compound; symmetry; functional; result
rhombohedral Mg2O6TeZn; R3, #146; DFT-HSE06; "calculated E_g^dir 4.44 eV; mass density 5.24 g/cc; energy above the convex hull of competing phases 32 meV atom⁻¹"
rhombohedral B2KNaO4; R32, #155; DFT-r2SCAN; calculated E_g^dir 4.71 eV
monoclinic AuI4KO12; C2, #5; DFT-HSE06; calculated E_g^dir 3.78 eV